Computed values

LAK run on Li2TaNbO6 (lithium tantalum niobium oxide) in Fm-3m, No. 225 finished: calculated lowest direct band-gap energy E_dir = 2.554 eV
DFT (PBE) run on MoZr3Se4Te4 in P3m1, No. 156 (remark: doubtful: it includes the strain energy of another functional's geometry) finished: formation enthalpy = -0.81 eV/atom